Calculated properties

formula, symmetry, system, method, surface energy γ [J m⁻²]
(112) BaNi₂B₂C surface, "I4/mmm, No. 139", without spin polarization, r²SCAN, 0.61
(010) BaYCu₄ surface, "Pmma, No. 51", -, r²SCAN, 0.79